DFT results

Crystal  Symmetry  Case  Method  Remark  Result
orthorhombic SnPb3Se3Te  Amm2  -3% equibiaxial strain in (001), other strain components zero  WC  -  total energy per atom referenced to zero strain 22.51 meV atom⁻¹; mean in-plane stress σ_∥ (positive = tensile) -4.379 GPa
monoclinic BiAuTe  C2/c  (001) biaxial strain, ε = +2.4%  PET-MAD-S 1.6+D3(BJ) (machine-learned potential)  doubtful: it relaxed to a cell whose proportions differ from the given one's by over 8%  total energy per atom referenced to zero strain 6.912 meV atom⁻¹; mean in-plane stress σ_∥ (positive = tensile) 1.553 GPa
zinc-blende beryllium sulfide  -  (111) biaxial strain, ε = +0.75%  WC  -  total energy per atom referenced to zero strain 0.972 meV atom⁻¹; mean in-plane stress σ_∥ (positive = tensile) 1.688 GPa; hole effective mass (harmonic mean over directions) 0.482 m_e
trigonal SiSn  P3m1  (0001) biaxial strain, ε = -1.5%  GFN1-xTB (tight binding)  -  total energy per atom referenced to zero strain 4.103 meV atom⁻¹; mean in-plane stress σ_∥ (positive = tensile) -1.620 GPa